Simulation summary

We ran PBEsol+D3(BJ) on Cd3Al3Sb3SO2 in Cm (remark: doubtful: it includes the strain energy of another functional's geometry) and found that its energy of mixing from CdAlSbS and CdAlSbO in the R3m structure is 5.698 meV/atom.